| Crystal | Space group | System | Functional | Remark | Result |
|---|---|---|---|---|---|
| Sr3Pd3Si | P-1 | neutral Si interstitial, 28-atom cell, from the pure elements | r2SCAN meta-GGA | - | E_f 0.61 eV |
| tetragonal ScTiAl6 | P4/mmm | Va_Ti^{0} defect, 64-atom host supercell | r2SCAN meta-GGA | - | average outward displacement of the defect's nearest neighbors -0.037 Å; maximum displacement of a host atom from its unrelaxed position 0.047 Å |
| cubic MgV4S8 | F-43m | Te_S defect (4-fold site), substituted fraction x = 1/32 | r2SCAN meta-GGA | - | unit-cell parameter a 9.883 Å; average of the 4 shortest interatomic distances from the doping site 2.916 Å; relative change in mean atomic volume 0.416 % |
| W3S4Te2 | Cm | As substituting for Te (site 1 of 2), 1 in 6 | HSE06+D3(BJ) | doubtful: it includes the strain energy of another functional's geometry | substitutional energy 0.69 eV |
| tetragonal Zr4MnRh3 | P4/mmm | - | vdW-DF-C09 | - | electronic density of states near the Fermi level (within about 0.4 eV) 0.793 states/eV per atom |
| IrNi4 | - | slab model of the (100) surface, t_film ≈ 8 Å, surface ∥ parent {310}_cubic | HISS | - | net magnetic moment μ 1.00 Bohr magnetons per atom |
| Sr2IrGe | R3m | Ni substituting for Ir, 25% Ni | HSE06 hybrid DFT | - | electronic density of states near the Fermi level (within about 0.4 eV) 0.654 states/eV per atom |
| orthorhombic Ni5AgAu2In16 | I222 | - | r2SCAN meta-GGA | - | computed Eg 0.00 eV |
| W2Mo2Co | Cm | (010) surface, 7.8 Å film | r2SCAN meta-GGA | - | work function Φ 3.83 eV |
| monoclinic Sr2AuCu(010) | P2_1/m | 8.9 Å thick | vdW-DF | - | E_surf 0.74 J/m^2 |
| D0c Pt3Al | - | Mn_Al defect, substituted fraction x = 1/8 | DFT (PBEsol) | doubtful: the cell's symmetry or starting geometry may have kept it from a lower structure | electronic density of states near the Fermi level (within about 0.4 eV) 0.622 states/eV per atom; near-EF spin polarization 9.64 % |
| hexagonal Ca5Mg(11-20) | P-6m2 | 3.8 Å thick | r2SCAN+D3(BJ)-ATM | - | electronic density of states near the Fermi level (within about 0.2 eV) 1.301 states/eV per atom |
| triclinic CsSe3 | P-1 | - | PET-OMat-S (machine-learned potential) | - | ΔHf -0.56 eV/atom |
| monoclinic Li8Ba2BiSb3 | Pm | - | PET-OMAD-S+D3(BJ) (machine-learned potential) | - | average volume per atom 22.6 Å3/atom |
| YHOS | P21/m | (010) surface, 3.9 Å film | SCAN+rVV10 | - | ionization energy 5.33 eV |
| orthorhombic ZnVO3 | Pnma | - | HSEsol | - | maximum spin magnetic moment on a single atom 0.864 μ_B |